Simulation summary

Task: estimate the r2SCAN+rVV10 result for Ag(110) deposited on In₂O₃(110) (remark: this method failed a lab check: work of separation).
Answer: work of separation 1.32 J/m2

Q: What does HSE06 + SOC give for the junction between InP₀.₆₈₇₅As₀.₃₁₂₅ and In₀.₄₃₇₅Al₀.₁₈₇₅Ga₀.₃₇₅As on InP(001)?
A: The CBM of the second layer relative to the first layer is 0.0531 eV, the VBM of the first layer relative to the second layer is -0.155 eV, the calculated bandgap of the first layer is 1.02 eV and the calculated bandgap of the second layer is 0.918 eV.

Task: estimate the r2SCAN+rVV10 with HSE06 band edges result for RbTbS₂(0001)/SrTiO₃(110) (remark: 4f levels left out).
Answer: VBM of the film relative to the substrate 2.91 eV and CBM of the film relative to the substrate 2.70 eV

Q: What does r2SCAN+rVV10 with HSE06 band edges give for P6/mmm LaCu2(0001) on Fm-3m CeO2(111) (remark: this method failed a lab check: a barrier's change between two metals on one substrate)?
A: The n-type Schottky barrier is 0.707 eV and the p-type Schottky barrier is 2.77 eV.

Q: What does r2SCAN+rVV10 with HSE06 band edges give for GaSb(110)/Ba₂ZrO₄(001)?
A: The VBM of the film relative to the substrate is 3.23 eV and the CBM of the film relative to the substrate is -0.767 eV.

Task: estimate the r2SCAN+rVV10 result for SiC(110) [F4̄3m] deposited on RuP₂(010), fit 4.
Answer: work of separation 2.27 J/m2, shortest distance across the interface 1.77 Å and interfacial dipole shift 0.00510 eV

Q: What does r2SCAN+rVV10 give for Fm-3m Cu(111) on P42/ncm AuBr(001)?
A: The shortest distance across the interface is 2.84 Å and the interfacial dipole shift is 0.427 eV.

Q: What does r2SCAN+rVV10 with HSE06 band edges give for Fm-3m Pt(111) on P21/c LaVO4(001) (remark: this method failed a lab check: a barrier's change between two metals on one substrate)?
A: The n-type Schottky barrier is 1.60 eV and the p-type Schottky barrier is 3.51 eV.

Task: estimate the r2SCAN+rVV10 result for Se(101̄0) deposited on RbO(011).
Answer: work of separation 0.292 J/m2, shortest distance across the interface 3.19 Å and interfacial dipole shift 2.09 eV

Q: What does r2SCAN+rVV10 with HSE06 band edges give for RbBr(100)/AlF₃(011̄2)?
A: The VBM of the film relative to the substrate is 3.40 eV and the CBM of the film relative to the substrate is -1.99 eV.

Q: What does HSE06 + SOC give for the junction between GaAs and AlAs on GaAs₀.₂₅P₀.₇₅(110)?
A: The CBM of the second layer relative to the first layer is -0.433 eV, the VBM of the first layer relative to the second layer is 0.573 eV, the calculated bandgap of the first layer is 1.36 eV and the calculated bandgap of the second layer is 1.50 eV.
Measurements on the interface of GaAs with AlAs find a conduction band offset of 0.29 eV (AlAs's edge is the higher, 300 K) and a valence band offset of 0.5 eV (in size, film, approximate value, MBE grown).

Task: estimate the r2SCAN+rVV10 with HSE06 band edges result for P2/c MgWO4(010) on I-42d CuGaSe2(101).
Answer: VBM of the film relative to the substrate -2.81 eV and CBM of the film relative to the substrate 0.637 eV

Q: What does r2SCAN+rVV10 give for Fm-3m Ag(110) on P63/mmc MnSb(10-10)?
A: The work of separation is 1.57 J/m2, the shortest distance across the interface is 2.75 Å and the work function of the film minus that of the substrate is -0.421 eV.

Task: estimate the r2SCAN+rVV10 result for CuSe₂(101) deposited on ZnCl₂(010).
Answer: shortest distance across the interface 2.47 Å and interfacial dipole shift -1.00 eV

Q: What does r2SCAN+rVV10 give for ScS(100) deposited on PtS₂(0001) (remark: this method failed a lab check: work of separation)?
A: The work of separation is 1.00 J/m2.

Q: What does r2SCAN+rVV10 give for FeCo(110) deposited on AlP(110)?
A: The shortest distance across the interface is 2.33 Å and the interfacial dipole shift is 0.626 eV.

Q: What does r2SCAN+rVV10 with HSE06 band edges give for cubic ZrO₂(110)/YCrO₃(100)?
A: The VBM of the film relative to the substrate is -0.809 eV and the CBM of the film relative to the substrate is -0.246 eV.

Q: What does r2SCAN+rVV10 with HSE06 band edges give for trigonal La₂O₃(0001)/KCuO₂(010)?
A: The VBM of the film relative to the substrate is -0.0164 eV and the CBM of the film relative to the substrate is 2.31 eV.

Task: estimate the r2SCAN+rVV10 result for rhombohedral BaTiO₃(112̄0) deposited on Si(110), fit 3.
Answer: work of separation 1.78 J/m2 and shortest distance across the interface 1.67 Å

Q: What does r2SCAN+rVV10 give for AlB₂(0001) deposited on 4H SiC(101̄0)?
A: The shortest distance across the interface is 1.65 Å and the interfacial dipole shift is 0.920 eV.

Task: estimate the r2SCAN+rVV10 with HSE06 band edges result for MgSe(100)/NaH(100).
Answer: VBM of the film relative to the substrate 0.458 eV and CBM of the film relative to the substrate -1.90 eV

Q: What does a dielectric-dependent hybrid + SOC give for the junction between β-Ga₁.₇₅Al₀.₂₅O₃ and β-Ga₂O₃ on β-Al₀.₇₅Ga₁.₂₅O₃(001)?
A: The CBM of the second layer relative to the first layer is -0.193 eV, the calculated bandgap of the first layer is 5.41 eV and the calculated bandgap of the second layer is 5.21 eV.

Q: What does r2SCAN+rVV10 give for LaH₂(111) deposited on VB(001)?
A: The work of separation is 2.27 J/m2, the shortest distance across the interface is 1.80 Å and the work function of the film minus that of the substrate is -1.45 eV.

Task: estimate the r2SCAN+rVV10 result for LaCuO₃(101̄4) deposited on Ge(110).
Answer: shortest distance across the interface 1.78 Å and interfacial dipole shift 0.743 eV